First-principles data

PET-OMAD-S (machine-learned potential) run on cubic Ba2Ge (space group Fm-3m) (remark: without LO-TO splitting) finished: top optical phonon = 108 cm⁻¹
r²SCAN run on monoclinic CsHSe (space group P2_1/m) (remark: without LO-TO splitting) finished: top optical phonon = 2371 cm⁻¹